Simulation summary

At the r²SCAN+rVV10 level, Ba$_{2}$Mg$_{2}$P$_{3}$(100) (C2/m, #12) (Ba termination above P) shows a filled surface-state level above E$_{v}$ of 0.20 eV, a surface LUMO depth below the bulk conduction band minimum of 0.24 eV and a tensile surface stress τ averaged over in-plane directions of 0.6 N/m.

At the DFT (r2SCAN) level, BaNb$_{4}$O$_{11}$(10$\bar{1}$0) (P6$_{3}$22, #182) (a half-occupied layer of Nb$_{2}$O$_{2}$ termination above 2 O and 2 O) shows a filled surface-state level above E$_{v}$ of 0.26 eV and a tensile surface stress τ averaged over in-plane directions of -0.4 N/m.

According to r²SCAN+U, Co$_{3}$Cr$_{4}$(PO$_{4}$)$_{6}$(010) (P$\bar{1}$, #2) (CrO$_{3}$ termination above P) has a filled surface-state level above E$_{v}$ of 0.35 eV, a surface LUMO depth below the bulk conduction band minimum of 0.50 eV and a tensile surface stress τ averaged over in-plane directions of 1.5 N/m.

According to r²SCAN+rVV10, C$_{8}$H$_{12}$Cu$_{2}$O$_{8}$P$_{2}$(011) (P2$_{1}$/c, #14) (a half-occupied layer of H termination above 3 H) has a filled surface-state level above E$_{v}$ of 0.15 eV, a surface LUMO depth below the bulk conduction band minimum of 0.83 eV and a tensile surface stress τ averaged over in-plane directions of 0.2 N/m.

At the DFT (r2SCAN) level, LaCrOS$_{2}$(100) (Pnma, #62) (S termination above Cr) shows a filled surface-state level above E$_{v}$ of 0.14 eV, a surface LUMO depth below the bulk conduction band minimum of 0.22 eV and a tensile surface stress τ averaged over in-plane directions of 1.8 N/m.

According to DFT (r2SCAN), CaCr(PO$_{4}$)$_{2}$(11$\bar{2}$) (C2/m, #12) (O termination above O) has a filled surface-state level above E$_{v}$ of 0.17 eV and a tensile surface stress τ averaged over in-plane directions of 1.1 N/m.

According to DFT (r2SCAN), ZnSO$_{4}$(100) (Pnma, #62) (O termination above S and 3 O) has a filled surface-state level above E$_{v}$ of 0.84 eV, a surface LUMO depth below the bulk conduction band minimum of 0.15 eV and a tensile surface stress τ averaged over in-plane directions of 0.4 N/m.

At the DFT (r2SCAN) level, CaBi$_{2}$O$_{6}$(11$\bar{2}$1) (P$\bar{3}$1m, #162) (a half-occupied layer of Bi termination above O) shows a filled surface-state level above E$_{v}$ of 0.90 eV and a tensile surface stress τ averaged over in-plane directions of 2.8 N/m.

At the DFT (r2SCAN) level, InAlO$_{3}$(10$\bar{1}$0) (P6$_{3}$/mmc, #194) (AlO$_{2}$ termination above In$_{2}$O$_{2}$) shows a filled surface-state level above E$_{v}$ of 0.64 eV, a surface LUMO depth below the bulk conduction band minimum of 0.53 eV and a tensile surface stress τ averaged over in-plane directions of 1.1 N/m.

At the DFT (r2SCAN) level, the (100) surface of Sr2ZnO3 (Pnma) (ending in O over Sr) shows a filled surface-state level above E$_{v}$ of 1.23 eV, a surface LUMO depth below the bulk conduction band minimum of 0.33 eV and a tensile surface stress τ averaged over in-plane directions of 0.4 N/m.

According to DFT (r2SCAN), clinopyroxene MgGeO$_{3}$(110) (O termination above Mg) has a filled surface-state level above E$_{v}$ of 0.12 eV and a tensile surface stress τ averaged over in-plane directions of 1.0 N/m.

At the DFT (r2SCAN) level, SrMgSbF(101) (P4/nmm, #129) (Sb termination above MgF) shows a filled surface-state level above E$_{v}$ of 0.50 eV and a tensile surface stress τ averaged over in-plane directions of 0.3 N/m.